At the r2SCAN+rVV10 level, a free-standing (100) film of 6 cation layers cut from polar orthorhombic (Pca21) ZrO2 (polar axis c, 1×2 cell, bare, doped with 2 In for Zr and 1 O vacancy per 51 Å² cell, dopants in the middle layers) (remark: not checked against measurements; the doped film is only metastable) shows an average ECN of In of 5.5, an average nearest-neighbor bond length of In of 2.146 Å, a mean net atomic charge of In from Bader analysis of 1.96 e, a minimum In–In separation of 3.67 Å, a minimum distance between In and the oxygen vacancy of 2.18 Å and a mean change in the vectors of bonds distant from the dopant sites of 0.13 Å.